Simulation summary

Within LAK on r2SCAN geometries, an O atom (bonded to 1 In and 2 Ga; 2.86 Å from the defect) at an O vacancy holding one H (charge +1; as H on metal; the missing O was bonded to 3 In and 1 Zn; nearest metals In at 2.0 Å, Zn at 2.0 Å, In at 2.3 Å, In at 2.4 Å and Ga at 3.2 Å) in a-InGaZnO (In:Ga:Zn = 2:1:1) (remark: such values missed their lab check; a learned potential made the glass) is found to have an electric quadrupole coupling constant C_Q of the O-17 nucleus of 5.09 MHz. Within DFT-HSE06, a defect pair of a Zn-on-Al substitution and the H interstitial (Zn_Al–H_i) in AlN (aluminum nitride) (charge -1, spin 1/2, about Cs symmetry, nucleus: N with 3 Al at 1.84 to 1.88 Å, 1 Zn at 2.04 Å and 1 H at 2.07 Å, 2.07 Å from the atom with the most spin, mean of 2 alike) (remark: this charge is never the stable one; the sign means little, as η is near 1) is found to have an e²Qq/h (¹⁴N) of 0.41 MHz and an asymmetry parameter of the electric-field-gradient (EFG) tensor of 0.95. An In atom (neighbours O at 2.05, 2.09, 2.10, 2.18 and 2.24 Å; nearest metal Zn at 2.98 Å; 3.6 Å from the defect) at an O vacancy holding one H (charge 0; as H on metal; the missing O was bonded to 3 In and 1 Zn; nearest metals Zn at 2.3 Å, In at 2.3 Å, In at 2.3 Å, In at 2.6 Å and In at 3.0 Å) in a-InGaZnO (In:Ga:Zn = 1:3:6) was studied in LAK on r2SCAN geometries (remark: a learned potential made the glass; it may ionize in a larger cell; this form is never the stable one in HSE06), where its s-orbital spin population in the atom's PAW sphere equals 0.003 electrons, its atomic p spin population (PAW sphere) equals -0.001 electrons and its d-orbital spin population in the atom's PAW sphere equals 0.000 electrons. The reaction 1/2 I2(g) → I(surface) on Nb(110) + 4.3 I/nm² (adsorbed on the bare surface) (surface unit cell of 0.92 nm²) was studied in RPBE//r2SCAN+rVV10 (remark: r2SCAN+rVV10 missed its lab check), where its mean differential reaction energy over the range from zero to this coverage equals -2.35 eV and its ΔEr averaged over the coverage interval starting at 3.3 nm⁻² and ending at this coverage equals -2.14 eV. the reaction Ta((CH3)3CN)(N(CH3)2)2N* + H* → Ta((CH3)3CN)(N(CH3)2)N* + HN(CH3)2* on N-terminated ε-TaN(10-11) was studied in harmonic transition-state theory on optB88-vdW//rev-vdW-DF2 (remark: the same calculation in rev-vdW-DF2 missed its lab check on barriers), where its log10 k_fwd (s⁻¹ per site, unit coverages) at 200 °C equals -8.3, its log10 k_fwd (s⁻¹ per site, unit coverages) at 300 °C equals -4.7, its log10 k_fwd (s⁻¹ per site, unit coverages) at 400 °C equals -2.2 and its common logarithm of the rate constant of the back reaction in s⁻¹ per site, at 300 °C and unit coverages equals -2.9. A Si atom (bonded to 4 O at 1.57 to 1.73 Å; 2.2 Å from the defect's centre; 1.5 Å into the amorphous SiO2 from the interface) at an O vacancy (charge +2; 3.1 Å into the amorphous SiO2 from the interface) in a stack of amorphous ZrO2 on amorphous SiO2 was studied in PBEsol ΔSCF on HSE06 geometries (remark: atoms' shifts narrowly missed their lab check; one small model of the interface; the frozen core made Si's shifts 12% too large in test molecules), where its final-state contribution to the Si 2p core-level shift relative to the mean line inside defect-free amorphous SiO2 equals -0.25 eV. An ordered monolayer of the carboxylic acid C19H38O2 (R-COOH → RCOO* + H*, R = octadecyl, H* on a surface anion) on bare tetragonal SrTiO3(001), TiO2-ended was studied in rev-vdW-DF2 (remark: this kind of calculation missed its lab check), where its optimal packing density in terms of energy per molecule, comparing 3.3 and 4.95 equals 3.30 molecules/nm². the reaction AlH3(N(CH3)3)* → AlH2(N(CH3)3)* + H* on Al-terminated RuAl(100) precovered with 2.5 (EtCp) per nm² (1.61 nm² surface supercell) was studied in r2SCAN+rVV10//rev-vdW-DF2 (remark: the same calculation in rev-vdW-DF2 missed its lab check on clean surfaces' barriers; the layer rearranges into a higher form than its reference, and a lower one may exist; the search may have missed a lower arrangement of the layer; the clean surface's cell may differ in width), where its transition-state energy relative to that on the clean surface, both referenced to the gas phase equals 0.93 eV. A Rh-on-Ga substitution (Rh_Ga) in monoclinic gallium oxide (charge +1, spin 1/2, on the Ga site with 6 O at a mean 2.00 Å, about Cs symmetry, nucleus: O with 2 Ga at 1.88 Å and 1 Rh at 1.93 Å, 1.93 Å from the atom with the most spin) was studied in DFT-HSE06, where its PAW-sphere p spin population of the atom equals 0.129 electrons. Within r2SCAN molecular dynamics, the recoil ejection of AlF from the surface of reconstructed amorphous Al2O3 with OH, then OH replaced by F at 5.4 per nm² (single trajectory, E_recoil = 21.57 eV, AlF with its bridging ligands kicked collectively along the outward normal, 3 Al–O + 1 F–Al bonds to the surface, Al depth 2.24 Å below the top atom, cell area 1.11 nm², 0 K, leaving fragment = kicked atoms + ligands still attached − any lost) (remark: a learned potential made the glass) is found to have a restoring force on the departing fragment at 52.05 fs of 7.60 eV/Å and a restoring force on the departing fragment at 75.19 fs of 2.95 eV/Å. gaseous HfF2(OH)2 (name: difluorodihydroxohafnium) was studied in G0W0@ωB97X-D3(BJ)//ωB97X-D3(BJ) (remark: not checked against measurements), where its binding energy of occupied level 1 counted down from the HOMO, degenerate levels counted once equals 12.5 eV, its binding energy of occupied level 2 counted down from the HOMO, degenerate levels counted once equals 12.7 eV, its binding energy of occupied level 3 counted down from the HOMO, degenerate levels counted once equals 13.0 eV, its binding energy of occupied level 4 counted down from the HOMO, degenerate levels counted once equals 14.3 eV, its binding energy of occupied level 5 counted down from the HOMO, degenerate levels counted once equals 14.8 eV and its binding energy of occupied level 6 counted down from the HOMO, degenerate levels counted once equals 14.9 eV. Within ωB97M-V/SMD//B3LYP-D4, the second transition state in the aqueous cleavage of the Si-O bond of Si(OH)2-O in the ring Si(OH)2O(SiH2O)3 (a cluster model of SiO2) by H3PO4 with H3O⁺ (3 further explicit waters, etchant at 1 mol/L, its parts already together, associative path; at this point: H transfer) is found to have a Wiberg bond index (WBI) for the Si-O bond to the departing group of 0.71, a partial charge on the central Si from IAO population analysis of 1.88 e and an IAO-derived partial atomic charge on the O being displaced of -1.01 e. Mo_Zn-doped Zn2SnO4 (P4122) at 12.5% site fraction, 3.1×10²¹ Mo/cm³ (ordered array of neutral impurities, 6 nearest-neighbor O, pure host's r2SCAN lattice, spin-orbit coupling neglected) was studied in HSE06 on r2SCAN geometries (remark: not checked against measurements; unreliable, as the coarse k-mesh may polarize the carriers falsely), where its conduction-band-edge spin splitting ΔEc (minority − majority) equals 0.024 eV. Sb on Sn's site next to Zn on Sn's site in rutile SnO2 (P42/mnm) (charge +1, spin 1, about C1 symmetry, nucleus: Sn with 6 O at 2.00 to 2.14 Å, 2.14 Å from the atom with the most spin) was studied in DFT-HSE06 (remark: the isotropic part lacks core polarization), where its principal ¹¹⁹Sn hyperfine coupling constant of smallest magnitude equals 68.1 MHz, its A(¹¹⁹Sn) principal value (middle in magnitude) equals 69.8 MHz and its A(¹¹⁹Sn) principal value (largest in magnitude) equals 76.9 MHz. Within optB88-vdW//rev-vdW-DF2, the surface reaction Si2H6(ads) + Cl(ads) → SiH3SiH2(ads) + HCl(ads) on Ir(111) bearing 7.8 preadsorbed Cl per nm² (1.03 nm² surface supercell) (remark: the same calculation in rev-vdW-DF2 missed its lab check on clean surfaces' barriers; a bond is so stretched that an adsorbate may be little more than its pieces; the layer rearranges into a higher form than its reference, and a lower one may exist; the search may have missed a lower arrangement of the layer; no saddle was found on the path) is found to have a ΔE from the separately adsorbed products to the top of the proposed path of 1.24 eV. The band of the rock of CH3 bonded to N (the 3rd highest in wavenumber of 4 such; 2 modes per cell) at the reacting site after the step O-H* + SiMe2(NMe2)2 → O-SiMe(NMe2)2* + CH4 on α-cristobalite SiO2(101) surface with 4.9 single silanol groups per nm² (1.6 nm² supercell) was studied in r2SCAN+rVV10 (remark: such values missed their lab check in r2SCAN+rVV10; the product may have lower forms), where its intensity-weighted average harmonic wavenumber equals 1174 cm⁻¹ and its harmonic frequency of the deuterated isotopologue (D replacing H) equals 941 cm⁻¹. Within r2SCAN+rVV10, the reaction SiHMe3 → SiMe3* + H* (dissociative adsorption) on clean Cu(111) (surface cell area 0.88 nm²) (remark: not checked against measurements) is found to have an adsorption energy prior to reaction, negative for binding of -0.68 eV and a product energy referenced to the separated reactants of -1.07 eV. Au self-diffusion along the Σ5 (001) twist grain boundary in fcc Au was studied in RPBE (remark: the same calculation in r2SCAN missed its lab check; may depend on the cell's width), where its Em of the Au self-interstitial along [310] equals 0.21 eV and its Em of the Au self-interstitial along [-130] equals 0.21 eV. Within r2SCAN+rVV10//rev-vdW-DF2, the reaction MoH2Cp2* → MoH2(cyclo[CCHCHCHCH])(Cp)* + H* on Mo(321) precovered with 6.6 CO per nm² (1.67 nm² surface supercell) (remark: the same calculation in rev-vdW-DF2 missed its lab check on clean surfaces' barriers; an adsorbate's ring lies on the surface, and has nearly left its metal; the barrier may be too low, as DFT didn't follow the whole path; DFT didn't follow the whole path) is found to have a barrier height from the adsorbed reactant to the transition state of 0.44 eV. The reaction Cl* + H* → HCl (ligand's removal by adsorbed hydrogen; following HCl → Cl* + H*) on clean Co(0001) (surface cell area 0.84 nm²) was studied in RPBE//r2SCAN+rVV10 (remark: not checked against measurements), where its net reaction energy to the desorbed, separated products equals 1.32 eV, its reaction energy to the adsorbed products, before desorption equals 1.51 eV and its desorption energy of the gaseous product equals -0.19 eV. cubic BAs (boron arsenide) (F-43m, No. 216) (under equibiaxial tensile strain in the (100) plane, relaxed along the normal) was studied in DFT-PBEsol, where its in-plane Cauchy stress (σ1 + σ2)/2 under 24% biaxial strain equals 28.0 GPa and its in-plane Cauchy stress (σ1 + σ2)/2 under 26% biaxial strain equals 12.5 GPa. A surface O atom (bonded to Zn, and to Cl of the adsorbate; accepting an H bond from O; 0.7 Å above the adsorbate-free surface's top heavy atom) beside reacted Cl2 (split into Cl (on Zn) and Cl (on O and Zn)) on hydroxylated wurtzite ZnO(0001) surface with 5.6 OH per nm² in bridge sites (coverage 0.92 × 10¹⁴ cm⁻²) was studied in r2SCAN ΔSCF on r2SCAN+rVV10 geometries (remark: its lab check passed, but had no case like this; the slab has an unscreened polarization field; other products may be lower; less sure, as electrons probably drifted into a level that the hole pulls down), where its final-state contribution to the O 1s core-level shift relative to the substrate peak equals 0.44 eV. Within DFT-r2SCAN, Li on Ta's site in amorphous Ru37Ta37N26 (mean over sites) (remark: not checked against measurements; a learned potential made the glass; other atoms move most in some hops; some hops end in hardly any well; only 2 sites gave a value; sites were chosen for an easy hop of the host's atom) is found to have a jump barrier into an adjacent tantalum vacancy of 0.23 eV and a ΔQ relative to Ta self-diffusion (ΔEm − Eb, vacancy mechanism, Eb > 0 for attraction) of -1.03 eV. The substitutional-interstitial Mn-N pair (Mn on the Ru site) in hexagonal Ru (ruthenium) (P6_3/mmc, No. 194) (96-site cell, 1.78 Å separation, no common host neighbours, N with 3 Ru neighbours) was studied in DFT-r2SCAN (remark: the functionals find different magnetic states), where its magnetic moment on the Mn atom equals 2.56 Bohr magnetons and its magnetic moment on the N atom equals 0.07 Bohr magnetons. Within scalar-relativistic CCSD(T), the lutetium–rhenium neutral-atom pair in isolation (lowest electronic state found, unrestricted calculation) (remark: less sure, as one determinant describes the pair poorly; unlike r2SCAN's) is found to have a net unpaired electron count at an internuclear distance of 2.2 Å of 2. The reaction N2H4 → NHNH2* + H* (dissociative adsorption) on adsorbate-free Ge(100) reconstructed p(2×2) with buckled dimers (surface cell area 1.28 nm²) was studied in transition-state theory on r2SCAN+rVV10 (remark: this method missed its lab check on barriers), where its log10 of the rate in s⁻¹ per unoccupied site for gas-phase reactant at 1 Torr crossing the barrier at 400 °C equals 3.6, its common logarithm of the rate constant in s⁻¹ for the adsorbed reactant to cross the barrier at 100 °C equals -1.7, its common logarithm of the rate constant in s⁻¹ for the adsorbed reactant to cross the barrier at 200 °C equals 1.3, its common logarithm of the rate constant in s⁻¹ for the adsorbed reactant to cross the barrier at 300 °C equals 3.2 and its common logarithm of the rate constant in s⁻¹ for the adsorbed reactant to cross the barrier at 400 °C equals 4.5. The Na interstitial (Na_i) in MgO (magnesium oxide) (charge state +1, free-carrier scattering neglected, defect concentration 1 × 10²⁰ cm⁻³) was studied in r2SCAN + T-matrix and Boltzmann transport (remark: this method missed its lab check on dopants that give free carriers; the defect's scattering is probably a little low; may not be converged in the phonon mesh), where its 300 K lattice thermal conductivity with phonon MFPs boundary-limited to 20 nm equals 14.5 W m-1 K-1, its 300 K lattice thermal conductivity with phonon MFPs boundary-limited to 100 nm equals 21.4 W m-1 K-1 and its 300 K lattice thermal conductivity with phonon MFPs boundary-limited to 1000 nm equals 27.4 W m-1 K-1. the aqueous cleavage of the Si-Si bond of SiH(OH)-Si on an edge of a ten-atom silicon cage capped with H, as on a (100) face (a cluster model of silicon), by HF2⁻ with NH4⁺ (explicit solvation by 3 extra waters, 1 molar etchant in preassociated form, associative channel) was studied in LC-ωPBE-D3(BJ)/SMD//B3LYP-D4 (remark: this method missed its lab check), where its G(reactant complex) − G(separated reactants) at 25 °C equals 18.7 kJ mol⁻¹, its G_rel of the 1st TS (Si–F formation with 2-fold H transfer, 25 °C, separated reactants as reference) equals 52.6 kJ mol⁻¹, its Gibbs free energy at 25 °C of adduct intermediate Int1 referenced to the infinitely separated reactants equals 47.8 kJ mol⁻¹, its Gibbs free energy ΔG at 25 °C of the second transition state, in which the Si–Si bond breaks, referenced to infinitely separated reactants equals 86.1 kJ mol⁻¹, its ΔG of the second intermediate vs. separated reactants (bond broken, new group bound to the center, 25 °C) equals 71.6 kJ mol⁻¹ and its Gibbs energy ΔG of transition state 3 (involving 2 hydrogen transfers) at 25 °C referenced to the reactants at infinite separation equals 72.3 kJ mol⁻¹. Within DFT-r2SCAN, an O atom (bonded to 1 In and 2 Ga; 3.41 Å from the defect) at an O vacancy holding one H (charge +1; as H on metal; the missing O was bonded to 1 In, 1 Ga and 1 Zn; nearest metals Ga at 1.7 Å, In at 2.0 Å, Zn at 3.2 Å, Ga at 3.2 Å and In at 3.7 Å) in a-InGaZnO (In:Ga:Zn = 3:2:1) (remark: not checked against measurements; a learned potential made the glass; includes a lasting rearrangement of the glass; without the cell's charged background, about 0.2 eV higher per unit of positive charge; with the core hole its sign may differ) is found to have an initial-state O 1s binding energy relative to the average for oxygen in the defect-free film of 0.09 eV and an initial-state O 1s core-level shift (CLS) from the same atom's binding energy in the pristine structure of 0.18 eV. Within ωB97M-V/C-PCM//B3LYP-D4, the H3O⁺-assisted cleavage of the Si–N bond of Si(NH2)3-NHSiH3 (a Si3N4 model cluster) by H3PO4 in water (explicit solvation by 3 extra waters, 1 molar etchant in preassociated form, associative channel) (remark: this method missed its lab check) is found to have a G(reactant complex) − G(separated reactants) at 25 °C of -30.1 kJ mol⁻¹, a Gibbs free energy of the first transition state (Si-O bond formation) relative to the separated reactants at 25 °C of -22.7 kJ mol⁻¹, a Gibbs free energy at 25 °C of adduct intermediate Int1 referenced to the infinitely separated reactants of -98.2 kJ mol⁻¹, a free energy of the hydrogen-transfer transition state TS2 with respect to the isolated reactants at 25 °C of -67.2 kJ mol⁻¹, a ΔG(IM2) relative to isolated reactants (adduct, T = 25 °C) of -85.1 kJ mol⁻¹ and a Gibbs energy of the third activated complex (Si-O bond forming) minus the summed Gibbs energies of the individual reactants at 25 °C of -65.7 kJ mol⁻¹. F on O's site next to a vacancy of Ge in alpha-quartz GeO2 (P3121) (charge 0, spin 1/2, about C1 symmetry, nucleus: Ge with 4 O at 1.73 to 1.74 Å, 4.39 Å from the atom with the most spin) was studied in DFT-HSE06, where its germanium-73 quadrupole coupling constant (QCC) equals 7.32 MHz, its asymmetry parameter of the electric-field-gradient (EFG) tensor equals 0.79 and its Voronoi spin population of the atom equals 0.000 electrons. An O atom (bonded to 1 In and 3 Zn; 3.09 Å from the defect) at an O vacancy (charge +2; the missing O was bonded to 1 In and 3 Zn; nearest metals Zn at 2.3 Å, In at 2.3 Å, Zn at 2.6 Å, Zn at 2.7 Å and Zn at 2.7 Å) in amorphous InZnO_x (In/Zn = 1/3) was studied in DFT-r2SCAN (remark: not checked against measurements; a learned potential made the glass; without the cell's charged background, about 0.2 eV higher per unit of positive charge; with the core hole its sign may differ), where its initial-state O 1s binding energy relative to the average for oxygen in the defect-free film equals 0.39 eV and its initial-state O 1s core-level shift (CLS) from the same atom's binding energy in the pristine structure equals 0.35 eV.